DFT results

1. adlayer of EtCp on Ru(10-15), supercell area of 1.35 nm²: rev-vdW-DF2 (remark: a forced packing, past saturation) work function for an areal density of 3.7 adsorbates per nm² 3.67 eV, mean net charge per adsorbate from Bader analysis, coverage 3.7 per nm² -0.38 e, work function for an areal density of 4.4 adsorbates per nm² 3.73 eV, mean net charge per adsorbate from Bader analysis, coverage 4.4 per nm² -0.45 e
2. gaseous AsH2(OEt), name: ethoxyarsine: B2GP-PLYP-D3(BJ)//ωB97X-D3(BJ) (remark: not checked against measurements; the ion is at best metastable) adiabatic electron affinity (AEA) -0.40 eV, E(neutral) − E(anion) at the anion's equilibrium geometry 0.73 eV
3. In-Ga-Zn oxide (amorphous, 3:1:2 metal atomic ratio), metal atom (of those within 4 Å) whose 1s level changes most at interstitial H (charge +1): r2SCAN ΔSCF (remark: not checked against measurements; a learned potential made the glass; some sites include a lasting rearrangement of the glass) 1σ width of the Zn 2p core-level shift (CLS) distribution for the 6 sites where that species is Zn 0.42 eV
4. bulk MgF2 crystal (P42/mnm), etch reaction MgF2(s) + 2 H2(g) → MgH2(g) + 2 HF(g): r2SCAN+rVV10 ΔE_overall per atom removed 7.86 eV